DFT results

CdLi₃ [Fm3̄m], +1.5% uniaxial strain along [111] by PBEsol (remark: doubtful: the k-mesh, or the interpolation on it, may be too coarse) → D(E) averaged from about 0.2 eV below to about 0.2 eV above E_F 0.447 states/eV per atom, Fermi velocity averaged over the Fermi surface 7.770 10⁵ m/s
Si₄CGe₃ [Amm2], +1.6% uniaxial strain along [010] by r2SCAN (remark: doubtful) → D(E) averaged from about 0.2 eV below to about 0.2 eV above E_F 0.102 states/eV per atom